DFT results

Compound, Space group, Method, Result
BaSrAu10, #47, r2SCAN, interband ε2 (3 eV) 7.0; interband ε2 (5 eV) 5.2
Sc6NiZn5, #65, r2SCAN, mean Bader charge (Sc) 1.46 e; mean Bader charge (Ni) -1.84 e; mean Bader charge (Zn) -1.38 e
K3NaS2, #72, r2SCAN+rVV10, quadrupole coupling size (S) 2.47 MHz; highest NQR line (S) 1.41 MHz
KNa2H3, #164, HSE06, calculated least direct gap 4.57 eV; calculated band gap with spin-orbit coupling 4.54 eV
RbPdIO6, P312, r2SCAN, "electrons per atom (filled shells, Rb 4p) 6.0; band centre from the valence band top (filled shells, Rb 4p) -8.28 eV; electrons per atom (filled shells, Pd 4d) 7.9; band centre from the valence band top (filled shells, Pd 4d) -3.43 eV; electrons per atom (filled shells, I 5p) 1.5; band centre from the valence band top (filled shells, I 5p) -6.21 eV"
Ba6Mg5In, #71, r2SCAN, field gradient Vzz (In) -1.65 ×10²¹ V/m²; field gradient's asymmetry (In) 0.88; quadrupole coupling size (In) 30.8 MHz; highest NQR line (In) 4.80 MHz
Sr2FeOsO6, #225, r2SCAN, mean spins with what they induce (Fe) 4.64 μB; mean spins with what they induce (Os) 2.58 μB
Sc4Pd5Zn, #123, r2SCAN, interband ε2 (0.5 eV) 72; interband ε2 (0.75 eV) 40; interband ε2 (1 eV) 21; interband ε2 (1.25 eV) 13; interband ε2 (1.5 eV) 9.3; interband ε2 (2 eV) 8.1
Sr12Fe8O27, P-1, r2SCAN+U, elastic constant (C24) -0.1 GPa; elastic constant (C25) 0.2 GPa; elastic constant (C26) -0.1 GPa; elastic constant (C34) 0.2 GPa; elastic constant (C35) -0.1 GPa; elastic constant (C36) 0.3 GPa
Sc6ZrS8, Fm-3m, r2SCAN, shear modulus 59.0 GPa; Young's modulus 147 GPa; Poisson ratio 0.24; density 3.67 g/cm³; hydrostatic bulk modulus 95.3 GPa; universal anisotropy index 0.81
Sc2IrCu, #225, r2SCAN, energy of formation -0.7 eV per atom
RbTl2RuF8, #10, r2SCAN shifted to the HSE06 gap, refractive index at long wavelengths 1.95; electronic permittivity 3.80; refractive index at 589 nm 1.69; birefringence at long wavelengths 0.288; birefringence at 589 nm 0.201; onset of direct absorption at 1 per μm 1.17 eV